First-principles data

[LAK on r²SCAN geometries] a-Ga-Zn-O (cation ratio Ga:Zn = 1:1), O atom (bonded to 2 Ga and 2 Zn at 1.85 to 2.14 Å), defect-free quenched configuration #4 (remark: such values missed their lab check; a learned potential made the glass): oxygen-17 quadrupolar coupling C_Q = 2.83 MHz